A Ga atom (in C4H10Ga; bonded to 2 C, and to N and Ti of the surface) of the adsorbed product of the step GaEt3 → GaEt2* + Et* on TiN(100) (clean surface) (at a coverage of 0.86/nm²) was studied in RPBE ΔSCF on r2SCAN+rVV10 geometries (remark: its lab check passed, but had no case like this; its calibration, in a metal, may not carry over; the product may have lower forms), where its Ga 2p3/2 binding energy (referenced to the Fermi level, calibrated to one measured line) equals 1116.22 eV. A surface Ga atom (bonded to 3 N, and to O of the adsorbate; 0.1 Å below the adsorbate-free surface's top heavy atom) beside intact adsorbed MeOH on GaN(10-10) (clean surface) (at a coverage of 1.01/nm²) was studied in PBEsol ΔSCF on r2SCAN+rVV10 geometries (remark: its lab check passed, but had no case like this; its calibration, in a metal, may not carry over; at best metastable, as a reacted form is lower), where its Ga 2p3/2 binding energy (referenced to the vacuum level of the adsorbate-free surface, calibrated to one measured line) equals 1121.97 eV. Within r2SCAN ΔSCF on r2SCAN+rVV10 geometries, a Ga atom (in C2H7GaNO; bonded to O and N, and to 2 O of the surface) of the adsorbed product of the step O-Ga(NMe2)2* + H2O → O-Ga(NMe2)(OH)* + HNMe2 (earlier: Ga(NMe2)3 monomer binds at O-H and loses NMe2 as HNMe2) on amorphous InGaZnO4 surface at a coverage of 6.9 OH per nm² (at a coverage of 0.86/nm²) (remark: its lab check passed, but had no case like this; one small patch, and a learned potential made the glass; the surface is metastable, as it has a lower form; its calibration, in a metal, may not carry over; the product may have lower forms) is found to have a Ga 2p3/2 binding energy (referenced to the vacuum level of the adsorbate-free surface, calibrated to one measured line) of 1122.42 eV. Within PBEsol ΔSCF on r2SCAN+rVV10 geometries, a surface Ga atom (bonded to 4 O, and to Cl of the adsorbate; 0.3 Å below the adsorbate-free surface's top heavy atom) beside reacted ZrCl4 (split into Cl3Zr (on Ga and O) and Cl (on Ga)) on bare β-Ga2O3(010) (coverage 0.73 per nm²) (remark: its lab check passed, but had no case like this; the surface is metastable, as it has a lower form; its calibration, in a metal, may not carry over; other products may be lower) is found to have a Ga 2p3/2 binding energy (referenced to the vacuum level of the adsorbate-free surface, calibrated to one measured line) of 1123.03 eV. A surface Ga atom (bonded to 3 As, and to O of the adsorbate; 0.6 Å below the adsorbate-free surface's top heavy atom) beside intact adsorbed H2O on In0.5Ga0.5As(110) (clean surface) (at a coverage of 0.69/nm²) was studied in HSE06 ΔSCF on r2SCAN+rVV10 geometries (remark: its lab check passed, but had no case like this; the alloy is an ordered stand-in; its calibration, in a metal, may not carry over), where its Ga 2p3/2 binding energy (referenced to the vacuum level of the adsorbate-free surface, calibrated to one measured line) equals 1121.99 eV. A Ga atom (in C2H6Ga; bonded to H and C, and to 2 O of the surface) of the adsorbed product of the step O-GaEt2* → O-GaHEt* + CH2=CH2 (earlier: GaEt3 binds at O-H and loses Et as C2H6) on α-cristobalite SiO2(101) slab with single (Q3) silanols at a coverage of 4.9 nm⁻² (at a coverage of 0.61/nm²) was studied in PBEsol ΔSCF on r2SCAN+rVV10 geometries (remark: its lab check passed, but had no case like this; its calibration, in a metal, may not carry over; the product may have lower forms), where its Ga 2p3/2 binding energy (referenced to the vacuum level of the adsorbate-free surface, calibrated to one measured line) equals 1123.07 eV. Within PBEsol ΔSCF on r2SCAN+rVV10 geometries, a Ga atom (in C2H6Ga; bonded to 2 C, and to 2 O of the surface) of the adsorbed product of the step O-H* + GaMe3 → O-GaMe2* + CH4 on hydroxylated m-HfO2(-111) termination (per nm²: 2.3 terminal OH, 2.3 μ-OH, 2.3 H2O) (at a coverage of 0.76/nm²) (remark: its lab check passed, but had no case like this; its calibration, in a metal, may not carry over; the product may have lower forms) is found to have a Ga 2p3/2 binding energy (referenced to the vacuum level of the adsorbate-free surface, calibrated to one measured line) of 1121.68 eV. Within HSE06 ΔSCF on r2SCAN+rVV10 geometries, a Ga atom (bonded to 3 C, and to O of the surface) of intact adsorbed GaEt3 on bare anatase TiO2(101) (coverage 0.86 per nm²) (remark: its lab check passed, but had no case like this; its calibration, in a metal, may not carry over) is found to have a Ga 2p3/2 binding energy (referenced to the vacuum level of the adsorbate-free surface, calibrated to one measured line) of 1121.27 eV. Within r2SCAN ΔSCF on r2SCAN+rVV10 geometries, a surface Ga atom (bonded to 2 As, and to 2 F of the adsorbate; 0.5 Å below the adsorbate-free surface's top heavy atom) beside reacted ClF3 (split into Cl (on As), F (on As) and 2 × F (on Ga)) on GaAs(110) (clean surface) (at a coverage of 0.74/nm²) (remark: its lab check passed, but had no case like this; its calibration, in a metal, may not carry over; other products may be lower) is found to have a Ga 2p3/2 binding energy (referenced to the vacuum level of the adsorbate-free surface, calibrated to one measured line) of 1122.25 eV.